DFT results

Task: estimate the LAK with a full core hole on r²SCAN geometries result for an O atom (neighbours Zn at 1.92 Å (which has 4 O), Zn at 2.00 Å (4 O), In at 2.21 Å (5 O), In at 2.23 Å (6 O)) in InGaZnO4 in a low-density amorphous state at 5.24 g/cm³ (non-defective cell, melt-quench realization 5, spectrum broadened by 1 eV, photon energies calibrated using the experimental ZnO peak) (remark: not checked against measurements; a learned potential made the glass).
Answer: O K-edge XANES peak height (absolute cross section, peak 1 of 2) 1.15 Mb and peak absorption cross section at the oxygen K edge (2nd peak out of 2) 0.70 Mb

Task: estimate the LAK with a full core hole on r²SCAN geometries result for an O atom (neighbours Zn at 2.09 Å (which has 5 O), In at 2.13 Å (5 O), In at 2.18 Å (6 O), In at 2.19 Å (6 O)) in non-crystalline In-Zn oxide of metal composition In:Zn = 2:1 (no defects, quench no. 3, restructured to lower energy, spectral broadening 1 eV, energy calibration based on the experimental peak position of ZnO) (remark: not checked against measurements; a learned potential made the glass).
Answer: O K-edge XANES peak height (absolute cross section, peak 1 of 3) 0.84 Mb, peak absorption cross section at the oxygen K edge (2nd peak out of 3) 0.85 Mb and oxygen K-edge X-ray absorption cross section at peak 3 of 3 0.68 Mb

Task: estimate the LAK with a full core hole on r²SCAN geometries result for an O atom (neighbours Zn at 1.93 Å (which has 4 O), Zn at 1.98 Å (4 O), In at 2.02 Å (5 O), Zn at 2.18 Å (5 O)) in non-crystalline In-Zn oxide of metal composition In:Zn = 1:2 (non-defective cell, melt-quench realization 5, spectrum broadened by 1 eV, photon energies calibrated using the experimental ZnO peak) (remark: not checked against measurements; a learned potential made the glass).
Answer: O K-edge XANES peak height (absolute cross section, peak 1 of 2) 0.92 Mb and peak absorption cross section at the oxygen K edge (2nd peak out of 2) 0.77 Mb

Q: What does LAK with a full core hole on r²SCAN geometries give for an O atom (neighbours Ga at 1.80 Å (which has 4 O), Ga at 1.88 Å (5 O), Ga at 1.96 Å (6 O)) in amorphous indium gallium zinc oxide with an atomic ratio of In:Ga:Zn = 3:2:1 (non-defective cell, melt-quench realization 2, spectrum broadened by 1 eV, photon energies calibrated using the experimental ZnO peak) (remark: not checked against measurements; a learned potential made the glass)?
A: The O K-edge XANES peak height (absolute cross section, peak 1 of 3) is 1.11 Mb, the peak absorption cross section at the oxygen K edge (2nd peak out of 3) is 1.05 Mb and the oxygen K-edge X-ray absorption cross section at peak 3 of 3 is 0.56 Mb.

Task: estimate the LAK with a full core hole on r²SCAN geometries result for an O atom (of a hydroxyl; neighbours Ga at 1.93 Å (which has 5 O), In at 2.41 Å (7 O); H at 0.971 Å; 0.97 Å from the defect) at interstitial H (charge +1; as a hydroxyl; nearest metals Ga at 2.3 Å, In at 2.7 Å, Ga at 3.1 Å, In at 3.3 Å and Ga at 3.3 Å) in non-crystalline In-Ga oxide of metal composition In:Ga = 1:2 (1 eV broadening, energies calibrated against the measured ZnO peak) (remark: not checked against measurements; a learned potential made the glass).
Answer: O K-edge XANES peak height (absolute cross section, peak 1 of 3) 1.55 Mb, peak absorption cross section at the oxygen K edge (2nd peak out of 3) 0.88 Mb and oxygen K-edge X-ray absorption cross section at peak 3 of 3 0.45 Mb

Task: estimate the r²SCAN with a full core hole result for an O atom (neighbours Zn at 1.96 Å (which has 4 O), Zn at 1.99 Å (4 O), In at 2.12 Å (5 O), Zn at 2.19 Å (5 O)) in non-crystalline In-Zn oxide of metal composition In:Zn = 1:5 (no defects, quench no. 1, restructured to lower energy, spectral broadening 1 eV, energy calibration based on the experimental peak position of ZnO) (remark: not checked against measurements; a learned potential made the glass).
Answer: O K-edge XANES peak height (absolute cross section, peak 1 of 3) 1.00 Mb, peak absorption cross section at the oxygen K edge (2nd peak out of 3) 0.88 Mb and oxygen K-edge X-ray absorption cross section at peak 3 of 3 0.38 Mb

Q: What does LAK with a full core hole on r²SCAN geometries give for an O atom (neighbours In at 2.17 Å (which has 5 O), In at 2.21 Å (6 O), In at 2.21 Å (5 O), In at 2.23 Å (6 O)) in amorphous indium gallium zinc oxide with an atomic ratio of In:Ga:Zn = 2:3:1 (non-defective cell, melt-quench realization 7, spectrum broadened by 1 eV, photon energies calibrated using the experimental ZnO peak) (remark: not checked against measurements; a learned potential made the glass)?
A: The O K-edge XANES peak height (absolute cross section, peak 1 of 3) is 1.19 Mb, the peak absorption cross section at the oxygen K edge (2nd peak out of 3) is 0.56 Mb and the oxygen K-edge X-ray absorption cross section at peak 3 of 3 is 0.71 Mb.

Task: estimate the r²SCAN with a full core hole result for an O atom (of a hydroxyl; neighbours In at 2.24 Å (which has 6 O), In at 2.28 Å (6 O), In at 2.34 Å (6 O); H at 0.996 Å; 1.0 Å from the defect) at interstitial H (charge +1; as a hydroxyl; nearest metals Zn at 2.4 Å, In at 2.5 Å, In at 2.6 Å, In at 2.7 Å and In at 3.0 Å) in amorphous indium gallium zinc oxide with an atomic ratio of In:Ga:Zn = 5:1:6 (1 eV broadening, energies calibrated against the measured ZnO peak) (remark: not checked against measurements; a learned potential made the glass; the structure isn't a minimum in HSE06).
Answer: O K-edge XANES peak height (absolute cross section, peak 1 of 2) 0.95 Mb and peak absorption cross section at the oxygen K edge (2nd peak out of 2) 1.29 Mb

Task: estimate the r²SCAN with a full core hole result for an O atom (neighbours Ga at 1.75 Å (which has 4 O), Ga at 1.76 Å (4 O); 1.56 Å from the defect) at an O vacancy (charge +2; the missing O was bonded to 2 Ga; nearest metals Ga at 2.7 Å, Ga at 2.7 Å, Ga at 2.9 Å, Ga at 2.9 Å and Ga at 3.4 Å) in non-crystalline In-Ga oxide of metal composition In:Ga = 1:5 (1 eV broadening, energies calibrated against the measured ZnO peak) (remark: not checked against measurements; a learned potential made the glass; includes a lasting rearrangement of the glass).
Answer: O K-edge XANES peak height (absolute cross section, peak 1 of 4) 0.78 Mb, peak absorption cross section at the oxygen K edge (2nd peak out of 4) 0.90 Mb, oxygen K-edge X-ray absorption cross section at peak 3 of 4 0.51 Mb and photoabsorption cross-section σ at O K-edge peak 4 of 4 0.42 Mb

Task: estimate the r²SCAN with half a core hole result for an O atom (neighbours Ga at 1.98 Å (which has 5 O), In at 2.11 Å (5 O), In at 2.20 Å (6 O), In at 2.32 Å (6 O)) in amorphous indium gallium zinc oxide with an atomic ratio of In:Ga:Zn = 2:1:1 (non-defective cell, melt-quench realization 8, spectrum broadened by 1 eV, photon energies calibrated using the experimental ZnO peak) (remark: not checked against measurements; a learned potential made the glass).
Answer: O K-edge XANES peak height (absolute cross section, peak 1 of 2) 1.16 Mb and peak absorption cross section at the oxygen K edge (2nd peak out of 2) 0.99 Mb

Q: What does LAK with a full core hole on r²SCAN geometries give for an O atom (neighbours Zn at 1.96 Å (which has 4 O), In at 2.12 Å (5 O), In at 2.20 Å (6 O), In at 2.24 Å (5 O)) in amorphous indium gallium zinc oxide with an atomic ratio of In:Ga:Zn = 4:1:1 (no defects, quench no. 5, restructured to lower energy, spectral broadening 1 eV, energy calibration based on the experimental peak position of ZnO) (remark: not checked against measurements; a learned potential made the glass)?
A: The O K-edge XANES peak height (absolute cross section, peak 1 of 2) is 1.24 Mb and the peak absorption cross section at the oxygen K edge (2nd peak out of 2) is 0.58 Mb.

Q: What does r²SCAN with half a core hole give for an O atom (neighbours Ga at 1.85 Å (which has 5 O), Ga at 1.87 Å (5 O), In at 2.11 Å (6 O)) in amorphous In-Ga-Zn oxide (In:Ga:Zn = 1:2:1) (defect-free, quenched sample 7, 1 eV broadening, energy scale calibrated to ZnO's measured peak) (remark: not checked against measurements; a learned potential made the glass)?
A: The O K-edge XANES peak height (absolute cross section, peak 1 of 3) is 0.83 Mb, the peak absorption cross section at the oxygen K edge (2nd peak out of 3) is 1.16 Mb and the oxygen K-edge X-ray absorption cross section at peak 3 of 3 is 0.90 Mb.

Q: What does LAK with a full core hole on r²SCAN geometries give for an O atom (neighbours Ga at 1.84 Å (which has 4 O), Ga at 1.90 Å (5 O), Ga at 2.01 Å (5 O)) in amorphous Ga2O3 (defect-free, quenched sample 7, 1 eV broadening, energy scale calibrated to ZnO's measured peak) (remark: not checked against measurements; a learned potential made the glass)?
A: The O K-edge XANES peak height (absolute cross section, peak 1 of 4) is 1.01 Mb, the peak absorption cross section at the oxygen K edge (2nd peak out of 4) is 0.74 Mb, the oxygen K-edge X-ray absorption cross section at peak 3 of 4 is 0.88 Mb and the photoabsorption cross-section σ at O K-edge peak 4 of 4 is 0.49 Mb.

Task: estimate the r²SCAN with half a core hole result for an O atom (neighbours Ga at 1.80 Å (which has 4 O), Ga at 1.81 Å (4 O)) in amorphous In-Ga-Zn oxide (In:Ga:Zn = 1:4:1) (defect-free, quenched sample 4, rearranged to a lower form, 1 eV broadening, energy scale calibrated to ZnO's measured peak) (remark: not checked against measurements; a learned potential made the glass).
Answer: O K-edge XANES peak height (absolute cross section, peak 1 of 2) 1.17 Mb and peak absorption cross section at the oxygen K edge (2nd peak out of 2) 0.91 Mb

Q: What does r²SCAN with a full core hole give for an O atom (neighbours Ga at 1.83 Å (which has 4 O), Ga at 1.90 Å (3 O), Zn at 1.99 Å (4 O); 3.01 Å from the defect) at an O vacancy (charge 0; the missing O was bonded to 2 Ga and 1 Zn; nearest metals Ga at 1.6 Å, Ga at 1.8 Å, Zn at 2.5 Å, Ga at 3.0 Å and Ga at 3.3 Å) in non-crystalline Ga-Zn oxide of metal composition Ga:Zn = 5:1 (1 eV broadening, energies calibrated against the measured ZnO peak) (remark: not checked against measurements; a learned potential made the glass)?
A: The O K-edge XANES peak height (absolute cross section, peak 1 of 3) is 1.14 Mb, the peak absorption cross section at the oxygen K edge (2nd peak out of 3) is 0.62 Mb and the oxygen K-edge X-ray absorption cross section at peak 3 of 3 is 0.56 Mb.

Task: estimate the r²SCAN with a full core hole result for an O atom (of a hydroxyl; neighbours Zn at 2.03 Å (which has 5 O), Zn at 2.06 Å (4 O), In at 2.33 Å (6 O); H at 0.997 Å; 1.0 Å from the defect) at interstitial H (charge +1; as a hydroxyl; nearest metals Zn at 2.4 Å, In at 2.5 Å, Zn at 2.5 Å, In at 2.6 Å and Zn at 2.7 Å) in amorphous indium gallium zinc oxide with an atomic ratio of In:Ga:Zn = 1:1:4 (1 eV broadening, energies calibrated against the measured ZnO peak) (remark: not checked against measurements; a learned potential made the glass; includes a lasting rearrangement of the glass).
Answer: O K-edge peak absorption cross section (single peak) 1.71 Mb